Compound  Space group  Theory  Remark  Result  experiment
BaAg<sub>6</sub>Sn<sub>2</sub>  #123  r2SCAN+rVV10  -  elongation of the Wulff shape 1; flatness of the Wulff polyhedron 1.151; relative area of the most exposed facet family in the Wulff construction 28 %; area-weighted mean surface energy from the Wulff construction 0.96 J m-2; formation energy of a 5 nm nanoparticle -0.038 eV per atom; sphericity Ψ of the equilibrium particle shape 0.96  -
LiEuAg2P2  P-3m1  r²SCAN  -  elongation of the Wulff shape 1; flatness of the Wulff polyhedron 1.44; relative area of the most exposed facet family in the Wulff construction 48 %; area-weighted mean surface energy from the Wulff construction 0.70 J m-2; formation energy of a 5 nm nanoparticle -0.551 eV per atom; sphericity Ψ of the equilibrium particle shape 0.87  -
Pd<sub>3</sub>Te<sub>4</sub>  #12  r2SCAN+rVV10  -  elongation of the Wulff shape 1.15; flatness of the Wulff polyhedron 1.278; relative area of the most exposed facet family in the Wulff construction 22 %; area-weighted mean surface energy from the Wulff construction 0.55 J m-2; formation energy of a 5 nm nanoparticle -0.249 eV per atom; sphericity Ψ of the equilibrium particle shape 0.92  -
Li<sub>2</sub>Ho<sub>2</sub>Zn<sub>15</sub>  #166  r2SCAN+rVV10  -  elongation of the Wulff shape 1; flatness of the Wulff polyhedron 1.069; relative area of the most exposed facet family in the Wulff construction 23 %; area-weighted mean surface energy from the Wulff construction 1.40 J m-2; formation energy of a 5 nm nanoparticle -0.129 eV per atom; sphericity Ψ of the equilibrium particle shape 0.97  -
La3Ni3Al  Cmcm  r2SCAN+rVV10  -  elongation of the Wulff shape 1.12; flatness of the Wulff polyhedron 1.029; relative area of the most exposed facet family in the Wulff construction 22 %; area-weighted mean surface energy from the Wulff construction 1.16 J m-2; formation energy of a 5 nm nanoparticle -0.165 eV per atom; sphericity Ψ of the equilibrium particle shape 0.96  -
Sr<sub>6</sub>Cd<sub>2</sub>O  #14  r2SCAN+rVV10  -  elongation of the Wulff shape 1.11; flatness of the Wulff polyhedron 1.07; relative area of the most exposed facet family in the Wulff construction 16 %; area-weighted mean surface energy from the Wulff construction 0.539 J m-2; formation energy of a 5 nm nanoparticle -0.626 eV per atom; sphericity Ψ of the equilibrium particle shape 0.95  -
Lu2IrIn  P4/mmm  r2SCAN+rVV10  -  elongation of the Wulff shape 1; flatness of the Wulff polyhedron 1.01; area-weighted mean surface energy from the Wulff construction 1.36 J m-2; formation energy of a 5 nm nanoparticle -0.566 eV per atom; sphericity Ψ of the equilibrium particle shape 0.94  -
DyY<sub>2</sub>Ni  #62  r²SCAN  -  elongation of the Wulff shape 1.03; flatness of the Wulff polyhedron 1.034; relative area of the most exposed facet family in the Wulff construction 21 %; area-weighted mean surface energy from the Wulff construction 1.12 J m-2; formation energy of a 5 nm nanoparticle 0.011 eV per atom; sphericity Ψ of the equilibrium particle shape 0.97  -
Pt<sub>3</sub>Te<sub>8</sub>  #148  r2SCAN+rVV10  with most of the surface rearranged  elongation of the Wulff shape 1.17; flatness of the Wulff polyhedron 1; relative area of the most exposed facet family in the Wulff construction 37 %; area-weighted mean surface energy from the Wulff construction 0.498 J m-2; formation energy of a 5 nm nanoparticle -0.167 eV per atom; sphericity Ψ of the equilibrium particle shape 0.95  -
Tl<sub>2</sub>BiSbTe<sub>4</sub>  #10  r2SCAN+rVV10  -  elongation of the Wulff shape 1.01; flatness of the Wulff polyhedron 1.16; relative area of the most exposed facet family in the Wulff construction 43 %; area-weighted mean surface energy from the Wulff construction 0.34 J m-2; formation energy of a 5 nm nanoparticle -0.198 eV per atom; sphericity Ψ of the equilibrium particle shape 0.91  -
Ti<sub>2</sub>ZnN  #63  r²SCAN  -  elongation of the Wulff shape 1.01; flatness of the Wulff polyhedron 1.166; relative area of the most exposed facet family in the Wulff construction 38 %; area-weighted mean surface energy from the Wulff construction 1.89 J m-2; formation energy of a 5 nm nanoparticle -0.979 eV per atom; sphericity Ψ of the equilibrium particle shape 0.90  -
Rb2RuO4  Pnma  r²SCAN  -  elongation of the Wulff shape 1.04; flatness of the Wulff polyhedron 1.08; area-weighted mean surface energy from the Wulff construction 0.27 J m-2; formation energy of a 5 nm nanoparticle -1.434 eV per atom  -
Mg<sub>4</sub>Te<sub>3</sub>Se  #115  r2SCAN+rVV10  -  elongation of the Wulff shape 1; flatness of the Wulff polyhedron 1.02; relative area of the most exposed facet family in the Wulff construction 67 %; area-weighted mean surface energy from the Wulff construction 0.491 J m-2; formation energy of a 5 nm nanoparticle -0.994 eV per atom; sphericity Ψ of the equilibrium particle shape 0.91  -
theta-Al2O3  C2/m  r²SCAN  with most of the surface rearranged  elongation of the Wulff shape 1.1; flatness of the Wulff polyhedron 1.413; relative area of the most exposed facet family in the Wulff construction 47 %; area-weighted mean surface energy from the Wulff construction 1.05 J m-2; formation energy of a 5 nm nanoparticle -3.197 eV per atom; sphericity Ψ of the equilibrium particle shape 0.81  Al2O3 (phase not stated): mean surface energy = 0.905 J/m² (face)
Sc5Ir19P12  P-62m  r²SCAN  -  elongation of the Wulff shape 1; flatness of the Wulff polyhedron 1.143; relative area of the most exposed facet family in the Wulff construction 56 %; area-weighted mean surface energy from the Wulff construction 1.43 J m-2; formation energy of a 5 nm nanoparticle -0.656 eV per atom; sphericity Ψ of the equilibrium particle shape 0.96  -
beta-MoB<sub>2</sub>  -  r²SCAN  -  elongation of the Wulff shape 1.23; flatness of the Wulff polyhedron 1; relative area of the most exposed facet family in the Wulff construction 63 %; area-weighted mean surface energy from the Wulff construction 2.62 J m-2; formation energy of a 5 nm nanoparticle -0.252 eV per atom; sphericity Ψ of the equilibrium particle shape 0.91  -
Y<sub>6</sub>MnBi<sub>2</sub>  #189  r²SCAN  -  elongation of the Wulff shape 1.2; flatness of the Wulff polyhedron 1; relative area of the most exposed facet family in the Wulff construction 40 %; area-weighted mean surface energy from the Wulff construction 0.97 J m-2; formation energy of a 5 nm nanoparticle -0.356 eV per atom; sphericity Ψ of the equilibrium particle shape 0.95  -
hexagonal Mg<sub>3</sub>BN<sub>3</sub>  -  r²SCAN  -  elongation of the Wulff shape 1.94; flatness of the Wulff polyhedron 1; relative area of the most exposed facet family in the Wulff construction 46 %; area-weighted mean surface energy from the Wulff construction 1.36 J m-2; formation energy of a 5 nm nanoparticle -0.896 eV per atom; sphericity Ψ of the equilibrium particle shape 0.90  -
Hf<sub>3</sub>TiO<sub>8</sub>  #121  r²SCAN  -  elongation of the Wulff shape 1; flatness of the Wulff polyhedron 1.151; relative area of the most exposed facet family in the Wulff construction 47 %; area-weighted mean surface energy from the Wulff construction 1.47 J m-2; formation energy of a 5 nm nanoparticle -3.521 eV per atom; sphericity Ψ of the equilibrium particle shape 0.95  -
Nb<sub>3</sub>SeS<sub>3</sub>  #176  r²SCAN  -  elongation of the Wulff shape 1.35; flatness of the Wulff polyhedron 1; relative area of the most exposed facet family in the Wulff construction 57 %; area-weighted mean surface energy from the Wulff construction 0.76 J m-2; formation energy of a 5 nm nanoparticle -1.074 eV per atom; sphericity Ψ of the equilibrium particle shape 0.92  -
TiNb<sub>2</sub>Mo  #71  r²SCAN  -  elongation of the Wulff shape 1.01; flatness of the Wulff polyhedron 1.04; relative area of the most exposed facet family in the Wulff construction 36 %; area-weighted mean surface energy from the Wulff construction 2.39 J m-2; formation energy of a 5 nm nanoparticle 0.257 eV per atom; sphericity Ψ of the equilibrium particle shape 0.97  -
Hf5BN4  I4/m  r²SCAN  -  elongation of the Wulff shape 1.03; flatness of the Wulff polyhedron 1; area-weighted mean surface energy from the Wulff construction 1.764 J m-2; formation energy of a 5 nm nanoparticle -1.525 eV per atom; sphericity Ψ of the equilibrium particle shape 0.83  -
CuGa<sub>2</sub>AsTe<sub>2</sub>  #119  r2SCAN+rVV10  -  elongation of the Wulff shape 1; flatness of the Wulff polyhedron 1.253; relative area of the most exposed facet family in the Wulff construction 59 %; area-weighted mean surface energy from the Wulff construction 0.60 J m-2; formation energy of a 5 nm nanoparticle -0.217 eV per atom; sphericity Ψ of the equilibrium particle shape 0.92  -
YC  #12  r²SCAN  -  elongation of the Wulff shape 1.29; flatness of the Wulff polyhedron 1.3; relative area of the most exposed facet family in the Wulff construction 38 %; area-weighted mean surface energy from the Wulff construction 0.99 J m-2; formation energy of a 5 nm nanoparticle -0.195 eV per atom; sphericity Ψ of the equilibrium particle shape 0.86  -